Simulation summary

With DFT-r2SCAN, we obtain for BeZn3SeTe3 (Pmm2, #25) a CBM effective mass of 0.20 m_0.